{"compound": "Y₃Se₄(100) surface", "space_group": "C2/m", "system": "half a plane of Y termination above 2 Se", "method": "r2SCAN+rVV10", "work function [eV]": 2.39}
{"compound": "TmOsB4", "space_group": "Pbam", "system": "(010) surface, ending in 2 B over Tm", "method": "r2SCAN", "outer atoms move out from slab middle (B) [Å]": -0.09}
{"compound": "Zr₃Cu₄Si₂(101̄0) surface", "space_group": "P6̄2m", "system": "half a plane of Cu termination above Si and, on the other side, half a plane of Cu termination above ZrCu₂", "method": "r2SCAN", "mean surface energy [J/m²]": 2.17, "mean tensile surface stress averaged over directions [N/m]": 1.4}
{"compound": "C2H10Ga2Ge4N2O12", "space_group": "P-1", "system": "(-111) surface, ending in Ga over O", "method": "r2SCAN+rVV10", "calculated gap at face [eV]": 3.63}
{"compound": "KNOF2", "space_group": "Pnma", "system": "(100) surface, ending in N over O", "method": "r2SCAN", "tensile surface stress averaged over directions [N/m]": 0.0}
{"compound": "manganese silicon nitride(100) surface", "space_group": "Pna2₁", "system": "N termination above MnSi", "method": "r2SCAN", "outer atoms move out from slab middle (N) [Å]": -0.06}
{"compound": "Sc₆SiTe₅(010) surface", "space_group": "C2/m", "system": "Te termination above Te and 2 Sc", "method": "r2SCAN", "outer atoms move out from slab middle (Te) [Å]": 0.06}
{"compound": "Nb2P4O15", "space_group": "P21", "system": "N on O's site, site 2a at 0.48 0.77 0.72", "method": "HSE06", "transition level above valence band (+3/+2) [eV]": 0.24, "transition level below conduction band (+3/+2) [eV]": 5.10, "transition level above valence band (+2/+1) [eV]": 1.47, "transition level below conduction band (+2/+1) [eV]": 3.87, "transition level above valence band (+1/-1) [eV]": 2.71, "transition level below conduction band (+1/-1) [eV]": 2.63}
{"compound": "BaC4O4", "space_group": "I4/mcm", "system": "(100) surface, ending in 2 O over 2 C, from the bulk band edges", "method": "r2SCAN", "ionization potential [eV]": 5.51}
{"compound": "ordered Hf₀.₅Zr₀.₅O₂", "space_group": "Pc", "system": "Si substituting for Hf adjacent to Al substituting for Zr, an ordered alloy", "method": "HSE06", "remark": "some electrons of Al_Zr–Si_Hf(-2) may be the host's own; some electrons of Al_Zr–Si_Hf(-3) may be the host's own", "transition level above valence band (-2/-3) [eV]": 5.26, "transition level below conduction band (-2/-3) [eV]": 0.33}
{"compound": "Hg3BeS4", "space_group": "I-42m", "system": "(102) surface, ending in S over Hg3BeS2, from the bulk band edges", "method": "HSE06", "ionization potential [eV]": 6.32}
{"compound": "Sr₃Hg₂(100) surface", "space_group": "P4/mbm", "system": "Hg termination above Sr", "method": "r2SCAN", "work function [eV]": 2.73}
{"compound": "rubidium hexafluoronickelate(IV)", "space_group": "Fm3̄m", "system": "vacancy-mediated F self-diffusion, ion charge: -1, path: the easiest", "method": "r2SCAN+U on a learned potential's paths", "migration barrier [eV]": 1.60}
{"compound": "C12H12CdI2N6", "space_group": "P-1", "system": "(001) surface, ending in H over CN, from the bulk band edges", "method": "HSE06", "electron affinity [eV]": 3.40}
{"compound": "BaPdAuIn₂(101) surface", "space_group": "P4/nmm", "system": "Ba termination above PdIn", "method": "r2SCAN", "work function [eV]": 2.73}
{"compound": "alpha-quartz silica", "system": "interstitial K adjacent to C substituting for Si", "method": "HSE06", "transition level above valence band (+2/+1) [eV]": 0.65, "transition level below conduction band (+2/+1) [eV]": 7.14, "transition level above valence band (+1/0) [eV]": 5.38, "transition level below conduction band (+1/0) [eV]": 2.41}
{"compound": "ordered PbZr₀.₅Ti₀.₅O₃", "space_group": "R3m", "system": "interstitial Cu", "method": "r2SCAN with HSE06 band edges", "remark": "further charges may be stable", "zero phonon line (electron capture at charge +2) [eV]": 1.99, "relaxation energy (electron capture at charge +2) [eV]": 1.05, "emission peak if radiative (electron capture at charge +2) [eV]": 0.94, "emission width at 300 K (electron capture at charge +2) [eV]": 0.64}
{"compound": "Ta0.75Mn0.25B2", "space_group": "P6/mmm", "system": "random alloy", "method": "r2SCAN", "mean sizes of spin moments in atomic spheres (Mn) [μB]": 3.49}
{"compound": "Ag₂Zn₃F₈", "space_group": "C2/m", "system": "Ag-site vacancy", "method": "r2SCAN with HSE06 band edges", "remark": "further charges may be stable; Its formation energy is below zero at every Fermi level, so either the crystal takes up this defect in bulk, or a competing phase that would limit it isn't listed", "transition level above valence band (0/-1) [eV]": 1.97, "transition level below conduction band (0/-1) [eV]": 1.63}
{"compound": "CuInSiTe₄(001) surface", "space_group": "I4̄", "system": "half a plane of Si termination above 2 Te, from the bulk band edges", "method": "HSE06", "ionization potential [eV]": 5.55}
{"compound": "3R-molybdenum ditelluride", "system": "Nb substituting for Mo", "method": "r2SCAN+rVV10 with HSE06 band edges", "transition level above valence band (0/-1) [eV]": 0.08, "transition level below conduction band (0/-1) [eV]": 1.17}
{"compound": "ordered W₀.₅Mo₀.₅S₂", "space_group": "P6̄m2", "system": "Co substituting for W, in the growth that favours it most", "method": "r2SCAN+rVV10 with HSE06 band edges", "formation energy with Fermi level at valence band top (charge +1) [eV]": 2.63, "formation energy with Fermi level at valence band top (charge 0) [eV]": 2.59, "formation energy with Fermi level at valence band top (charge -1) [eV]": 3.44, "formation energy with Fermi level at valence band top (charge -2) [eV]": 4.51, "formation energy with Fermi level at valence band top (charge -3) [eV]": 6.44}
{"compound": "rutile (titanium dioxide)", "system": "Ga substituting for Ti adjacent to Al substituting for Ti", "method": "HSE06", "remark": "sensitive to the host's soft mode; the host may rearrange around Al_Ti–Ga_Ti(+1); shallow levels aren't counted", "highest stable charge [e]": 1}
{"compound": "NbO2", "space_group": "I41/a", "system": "(101) surface, ending in 2 O over 2 O and Nb, from the bulk band edges", "method": "r2SCAN", "electron affinity [eV]": 4.03}
{"compound": "diamond cubic silicon", "system": "Se at a substitutional site adjacent to Au at a substitutional site", "method": "HSE06", "net spin moment (charge +2) [μB]": 1, "net spin moment (charge 0) [μB]": 1, "net spin moment (charge -1) [μB]": 0}
{"compound": "Zr₆AuBi(211) surface", "space_group": "Pm3̄", "system": "2 Zr termination above Zr₂AuBi", "method": "r2SCAN", "work function [eV]": 3.56}
{"compound": "InSbS₃", "space_group": "Pnma", "system": "Sb on the In site", "method": "DD-RSH-CAM", "remark": "further charges may be stable", "transition level above valence band (+2/0) [eV]": 1.08, "transition level below conduction band (+2/0) [eV]": 1.15}
{"compound": "BeSeO3·H2O", "space_group": "P212121", "system": "C on O's site, site 4a at 0.21 0.83 0.88", "method": "r2SCAN with HSE06 band edges", "unpaired electrons (charge +4)": 0.00, "unpaired electrons (charge +3)": 1, "unpaired electrons (charge +2)": 0.00, "unpaired electrons (charge +1)": 1, "unpaired electrons (charge 0)": 0.00, "unpaired electrons (charge -1)": 1}
{"compound": "zinc-blende gallium phosphide", "system": "Ga on the P site", "method": "r2SCAN with HSE06 band edges", "zero phonon line (hole capture at charge -2) [eV]": 1.40, "relaxation energy (hole capture at charge -2) [eV]": 0.21, "mean phonon energy (hole capture at charge -2) [meV]": 31, "lower bound on the Huang Rhys factor (hole capture at charge -2)": 6.8, "classical barrier to nonradiative capture (hole capture at charge -2) [eV]": 1.66, "emission peak if radiative (hole capture at charge -2) [eV]": 1.19}
{"compound": "wurtzite GaN", "space_group": "P63mc", "system": "C on Ga's site next to a vacancy of Ga", "method": "HSE06", "transition level above valence band (+2/+1) [eV]": 0.50, "transition level below conduction band (+2/+1) [eV]": 2.70, "transition level above valence band (+1/0) [eV]": 0.84, "transition level below conduction band (+1/0) [eV]": 2.36, "transition level above valence band (0/-1) [eV]": 1.56, "transition level below conduction band (0/-1) [eV]": 1.64}
{"compound": "Tb₂SiCl₂", "space_group": "P3̄m1", "system": "Fe substituting for Tb, in the growth that favours it most", "method": "r2SCAN+rVV10 with HSE06 band edges", "formation energy with Fermi level at valence band top (charge +2) [eV]": 3.31, "formation energy with Fermi level at valence band top (charge +1) [eV]": 3.27, "formation energy with Fermi level at valence band top (charge 0) [eV]": 3.25, "formation energy with Fermi level at valence band top (charge -1) [eV]": 3.40, "formation energy with Fermi level at valence band top (charge -2) [eV]": 4.06}
{"compound": "Er2Ge2O7", "space_group": "P41212", "system": "Er vacancy", "method": "r2SCAN with HSE06 band edges", "emission width at 300 K (electron capture at charge -2) [eV]": 0.74}